| compound | space group | case | method | remark | result | lab value |
|---|---|---|---|---|---|---|
| PtCuTi intermetallic | #216 | - | EAM (force field) | without LO-TO splitting | highest zone-center phonon frequency 272 cm⁻¹ | - |
| strontium niobium oxide (SrNbO₃) | #127 | - | PBEsol | - | density 5.889 g/cm³; mean distance to the nearest neighbour 2.145 Å; lattice constant a 5.652 Å; lattice constant c 4.034 Å; mean distance from the Nb site to its 6 nearest neighbours 2.016 Å | - |
| copper zinc tin oxide (Cu₂ZnSnO₄) | #99 | pressurized to 3 GPa | LDA | - | density of states within about 0.2 eV of the Fermi level 0.299 states/eV per atom | - |
| iridium gold aluminum boride (Ir₃AuAlB₇) | #6 | - | PBEsol | - | density of states within about 0.4 eV of the Fermi level 0.258 states/eV per atom | - |
| Pb1 Sb2 Si1 | #156 | - | PET-MAD-S 1.6 (machine-learned potential) | without LO-TO splitting | highest zone-center phonon frequency 276 cm⁻¹ | - |
| ordered Sn₀.₅Ge₀.₅ | #186 | - | PW91 | - | density of states within about 0.2 eV of the Fermi level 0.043 states/eV per atom | - |
| tantalum titanium silicide (TaTiSi₂) | #65 | +0.8% biaxial strain parallel to (010) | PET-OMAD-S (machine-learned potential) | - | lowest optical phonon at the zone centre (negative if imaginary) -51.61 cm⁻¹ | - |
| iron indium phosphide (Fe₂InP) | #4 | -2.4% biaxial strain parallel to (100) | PBEsol | - | density of states within about 0.2 eV of the Fermi level 0.724 states/eV per atom; spin polarisation near the Fermi level -64.09 %; largest spin moment on one atom 1.419 μB; energy relative to the unstrained cell 8.283 meV/atom; mean in-plane stress, positive in tension -4.094 GPa | - |
| indium aluminum arsenide (InAl₅As₆) | #156 | - | r2SCAN | doubtful: it includes the strain energy of another functional's geometry | formation energy -0.57 eV per atom | - |
| lead iron tin oxide (PbFe₂SnO₆) | #123 | - | PBE | - | formation energy -1.09 eV per atom | - |
| tin sulfide (SnS₂) | #122 | shear strain of +3.6% between the [001] and [110] directions | LDA | - | mean electron effective mass 0.21 electron masses | - |
| titanium niobium vanadium nitride (Ti₂NbVN₄) | #160 | (101̄0)-plane biaxial strain: +3%, cell clamped out of plane | MACE-MPA-0 (machine-learned potential) | - | energy relative to the unstrained cell 29.02 meV/atom; mean in-plane stress, positive in tension 15.08 GPa | - |
| lanthanum silver gold oxide (La₃AgAu₂O₆) | #12 | - | MACE-MPA-0 (machine-learned potential) | - | formation energy -2.36 eV per atom | - |
| NiFe intermetallic | #74 | - | SevenNet-0 (machine-learned potential) | - | formation energy -0.04 eV per atom | - |
| W2S3Se | P-6m2 | P-6m2 order with 15% unlike pairs | r2SCAN+D3(BJ) | - | volume 18.6 Å³ per atom | - |
| cubic Ag₂O | - | shear strain of +3.6% between the [001] and [110] directions | PBE | - | energy relative to the unstrained cell 0.055 meV/atom; shear stress 0.043 GPa | - |
| BaAlSiH | P3m1 | +1% biaxial strain in the (0001) plane, other dimensions held | rSCAN | - | hole mass (harmonic mean over directions) 0.722 m_e | - |
| WHf3O8 | Cmmm | on the lattice of WTi3O8 | PBEsol | doubtful: the average over energy may be far from the value at the Fermi level itself, and can even change the other way | density of states within about 0.4 eV of the Fermi level 0.410 states/eV per atom | - |
| bcc Fe | - | - | PBEsol | - | density of states within about 0.2 eV of the Fermi level 0.972 states/eV per atom; mean Fermi velocity 3.924 10⁵ m/s; spin polarisation near the Fermi level 46.52 %; largest spin moment on one atom 2.244 μB | ordered moment 2.175 μB (α, for Fe, 300 K, spin moment) |
| alpha-quartz GeO₂ | - | pressurized to 4.5 GPa | PBEsol | doubtful | mean distance to the nearest neighbour 1.746 Å; shortest distance from O to its first shell of neighbours 1.746 Å; longest distance from O to its first shell of neighbours 1.757 Å | - |
| zirconium tin nitride (Zr₃Sn₃N₈) | #146 | - | revTPSS | doubtful | hole mass (harmonic mean over directions) 3.064 m_e | - |
| titanium niobium nitride (Ti₃NbN₄) | #123 | +2.4% axial strain in the [110] direction | SevenNet-l3i5 (machine-learned potential) | - | energy relative to the unstrained cell 6.845 meV/atom; uniaxial stress, positive in tension 8.837 GPa | - |
| NbWTaSi6 | Fmm2 | - | PBEsol | - | formation energy -0.51 eV per atom | - |
| scandium gallium aluminum nitride (Sc₃GaAlN₅) | #107 | +1.5% biaxial strain parallel to (001) | WC | doubtful: the gap is so narrow that the bands may be inverted | hole mass (harmonic mean over directions) 0.312 m_e | - |